Simulation summary

A boron-on-nitrogen antisite defect complexed with magnesium replacing boron in h-boron nitride (P6<sub>3</sub>/mmc, #194) (experimental lattice constants, q = -1) was studied in r²SCAN (remark: leaves out electrons in basins with no nucleus), where its B Bader charge (one atom, 1.3 Å from the defect center) equals -0.10 e, its N Bader charge (mean of 2 atoms, 2.0 Å from defect centre) equals -2.18 e, its B Bader charge (one atom, 2.0 Å from the defect center) equals 1.36 e, its B Bader charge (one atom, 2.1 Å from the defect center) equals 1.32 e, its B Bader charge (mean of 2 atoms, 2.7 Å from defect centre) equals 2.22 e and its B Bader charge (one atom, 3.0 Å from the defect center) equals 1.94 e.

Interstitial boron in dinickel silicide (Pnma, #62) (B at its preferred site, with 5 Ni and 3 Si in its coordination shell) was studied in r²SCAN, where its B Bader charge equals -0.61 e and its volume of the B atom's Bader basin equals 7.4 Å3.

Within r²SCAN, B<sub>i</sub> diffusion in TiAlN<sub>2</sub> (I4<sub>1</sub>/amd, #141) (B replacing N by kick-out, maximum-energy transition state for long-range migration in all three dimensions, coordination of B: 2 N + 1 Al) is found to have a B Bader charge of 0.16 e and a volume of the B atom's Bader basin of 6.7 Å3.

Within r²SCAN, B substituted at the Ru position in non-crystalline Ru<sub>50</sub>Zr<sub>50</sub> (site average) (remark: a learned potential made the glass) is found to have a net Bader charge of B of -0.96 e, a QTAIM atomic volume of B of 13.1 Å3, a B magmom of 0 μB and a separation of the boron atom from its closest neighbor of 2.16 angstrom.